First-principles data

At the optB88-vdW//rev-vdW-DF2 level, the reaction H2* → 2 H* on Al-terminated θ-CuAl2(001) precovered with 9.6 Cl per nm² (1.46 nm² of surface per periodic cell) (remark: the same calculation in rev-vdW-DF2 missed its lab check on clean surfaces' barriers; the layer has a lower arrangement that the search missed; the saddle has no imaginary mode on a rigid slab; the surface itself rearranges; may include a further rebuilding of the surface; DFT didn't follow the whole path) shows an energy of the transition state relative to the gas-phase reactant of 1.05 eV.
According to optB88-vdW//rev-vdW-DF2, the reaction Rh(cod)(Cp)* → Rh(cyclo[CCHCHCHCH])(cod)* + H* on Rh(111) precovered with 5.7 NH per nm² (1.57 nm² cell, cod: 1,5-cyclooctadiene) (remark: the same calculation in rev-vdW-DF2 missed its lab check on clean surfaces' barriers; any barrier to entering the layer is left out) has an energy of the transition state relative to the gas-phase reactant of -0.28 eV.
At the rev-vdW-DF2 level, the reaction Ru(cymene)(chd)* → Ru(cyclo[C(CH(CH3)2)CHCHC(CH2)CHCH])(chd)* + H* on Ru(0001) precovered with 5.7 NH per nm² (1.59 nm² cell, chd: 1,3-cyclohexadiene, cymene: p-cymene) (remark: this method missed its lab check on clean surfaces' barriers; any barrier to entering the layer is left out) shows an energy of the transition state relative to the gas-phase reactant of -0.49 eV.
According to rev-vdW-DF2, CH₃CHCH₂* → CH₂CHCH₂* + H* on Si-precovered Co/Si-terminated CoSi(100) (15.4 Si/nm²) (1.17 nm² of surface per periodic cell) (remark: this method missed its lab check on clean surfaces' barriers; the barrier may be too high, as the path starts above the reactants' lowest state; the surface itself rearranges; the layer rearranges into a higher form than its reference, and a lower one may exist) has an energy of the transition state relative to the gas-phase reactant of 0.04 eV and an energy of the transition state less that on the clean surface, both relative to the gas of 0.75 eV.
According to RPBE//rev-vdW-DF2, the reaction SiCl3N(CH3)2* → N(CH3)2* + SiCl3* on Si-terminated C54-TiSi2(111) (remark: only an estimate, as no saddle converged) has an energy of the transition state relative to the gas-phase reactant of 1.97 eV.
According to RPBE//rev-vdW-DF2, HCOOH* → HCOO* + H* on Ir(111) precovered with 11.6 F/nm² (1.03 nm² of surface per periodic cell) (remark: the barrier may be too high, as the path starts above the reactants' lowest state; any barrier to entering the layer is left out) has an energy of the transition state relative to the gas-phase reactant of 0.45 eV.
At the RPBE//rev-vdW-DF2 level, the reaction Ni(iPr-dad)2* → Ni(CH3CH(CH3)NCHCHNC(CH3)CH3)(iPr-dad)* + H* on Ni/Si-terminated NiSi(111) (iPr-dad: 1,4-diisopropyl-1,4-diazabutadiene) (remark: the top lies below the separated reactants or products) shows an energy of the transition state relative to the gas-phase reactant of 0.75 eV.
According to optB88-vdW//rev-vdW-DF2, RuO₄(ads) → RuO₃(ads) + O(ads) on RuAl(100) (Al termination, Ru precoverage 22.3 nm⁻²) (1.07 nm² of surface per periodic cell) (remark: the same calculation in rev-vdW-DF2 missed its lab check on clean surfaces' barriers; the surface itself rearranges; the layer rearranges into a lower form than its reference; the layer is metastable) has an energy of the transition state relative to the gas-phase reactant of -7.40 eV and an energy of the transition state less that on the clean surface, both relative to the gas of 0.18 eV.
According to r2SCAN+rVV10//rev-vdW-DF2, the decomposition of adsorbed MoOBr₄ to adsorbed MoBr₄ and adsorbed O on the silicon-terminated (101̄1) face of hexagonal MoSi₂ (remark: the same calculation in rev-vdW-DF2 missed its lab check; only an estimate, as no saddle converged; further bonds break past the saddle) has an energy of the transition state relative to the gas-phase reactant of -3.47 eV.
According to RPBE//rev-vdW-DF2, the reaction Al(CH3)2F* → Al(CH3)2* + F* on Mo(110) has an energy of the transition state relative to the gas-phase reactant of -0.24 eV.
At the RPBE//rev-vdW-DF2 level, the reaction Al(C2H5)2(acac)* → Al(C2H5)2* + acac* on Al/Ni-terminated NiAl(110) (acac: acetylacetonate) (remark: DFT didn't follow the whole path) shows an energy of the transition state relative to the gas-phase reactant of 2.31 eV.
At the RPBE//rev-vdW-DF2 level, the reaction SiHI3* → SiHI2* + I* on Si-terminated NiSi2(111) (remark: the saddle is mainly another motion than the bond's breaking) shows an energy of the transition state relative to the gas-phase reactant of 0.76 eV.
According to RPBE//rev-vdW-DF2, H elimination from adsorbed cyclo[CH₂CH₂CH₂CH₂CH₂] to adsorbed cyclo[CH₂CH₂CH₂CH₂CH] plus adsorbed H on the Al-terminated Al₃Ti(110) surface has an energy of the transition state relative to the gas-phase reactant of 1.91 eV.
At the optB88-vdW//rev-vdW-DF2 level, Cl abstraction from SiCl₃N(C(CH₃)(NCH₃))(CH₃)* by the Si-terminated CoSi₂(111) surface to give SiCl₂N(C(CH₃)(NCH₃))(CH₃)* and Cl* (remark: the same calculation in rev-vdW-DF2 missed its lab check; the saddle is mainly another motion than the bond's breaking) shows an energy of the transition state relative to the gas-phase reactant of 0.03 eV.
At the r2SCAN+rVV10//rev-vdW-DF2 level, splitting of chemisorbed Ta(CH₃)₃Cl₂ into adsorbed Ta(CH₃)₃Cl and a chlorine adatom on Al-terminated Al₃Ta(110) (remark: the same calculation in rev-vdW-DF2 missed its lab check) shows an energy of the transition state relative to the gas-phase reactant of -0.21 eV.
At the RPBE//rev-vdW-DF2 level, the reaction Al(CH3CH(CH2)CH3)2(CH2CHCH2)* → Al(CH3CH(CH2)CH3)(CH2CHCH2)* + CH3CH(CH2)CH3* on Al/Co-terminated CoAl(110) shows an energy of the transition state relative to the gas-phase reactant of -0.46 eV.
According to optB88-vdW//rev-vdW-DF2, splitting of chemisorbed SiBr₃CH₃ into adsorbed SiBr₂CH₃ and a bromine adatom on Si-terminated Mo₃Si(110) (remark: the same calculation in rev-vdW-DF2 missed its lab check; DFT didn't follow the whole path) has an energy of the transition state relative to the gas-phase reactant of -0.52 eV.
At the optB88-vdW//rev-vdW-DF2 level, loss of one I atom from adsorbed SiCl₂I₂ to the surface, forming SiCl₂I* and I*, on Si-terminated WSi₂(112) in the tetragonal phase (remark: the same calculation in rev-vdW-DF2 missed its lab check) shows an energy of the transition state relative to the gas-phase reactant of -1.70 eV.
According to optB88-vdW//rev-vdW-DF2, splitting of chemisorbed SiH₂I₂ into adsorbed SiH₂I and an iodine adatom on Si-terminated NbSi₂(101̄2) (remark: the same calculation in rev-vdW-DF2 missed its lab check; it probably has a faster way to split) has an energy of the transition state relative to the gas-phase reactant of -1.48 eV.